First-principles data

Calculations on the bound He–vacancy pair, with the vacancy on the Os site, in AlOs (Pm3̄m, no. 221) with PBEsol on rescaled r²SCAN geometries (remark: not checked against measurements) yield a base-10 logarithm of the number of vacancies per host atom needed to bind half of the helium atoms at 100 °C of -45.9, a base-10 logarithm of the number of vacancies per host atom needed to bind half of the helium atoms at 400 °C of -25.4 and a base-10 logarithm of the number of vacancies per host atom needed to bind half of the helium atoms at 800 °C of -15.9.